According to r²SCAN on r²SCAN+rVV10 geometries, a surface O atom (bonded to H, and to S of the adsorbate; accepting an H bond from O, donating an H bond to O; 0.5 Å above the adsorbate-free surface's top heavy atom) beside reacted atomic S (turned into HOS (with OH from the slab, on Si)) on α-cristobalite SiO₂(101) surface with 4.9 single silanol groups per nm² (0.61 nm⁻² coverage) (remark: other products may be lower) has an atoms-in-molecules (AIM) charge on O in the ground state of -1.22 e and a Bader charge on O in the core-hole state, including the charge of the hole of -0.76 e.
According to r²SCAN on r²SCAN+rVV10 geometries, an O atom (in C2F3O2; bonded to C; accepting an H bond from O) of the adsorbed product of the step OH* + CF3COOH → O2CCF3* + H2O on hydroxylated (0001) surface of α-Al₂O₃ with a bridging OH density of 15.3 nm⁻² (0.73 nm⁻² coverage) (remark: the product may have lower forms) has an atoms-in-molecules (AIM) charge on O in the ground state of -1.17 e.